Calculated properties

- BaLu2O3 [P-3m1]: HSE06 volume 15.7 Å³ per atom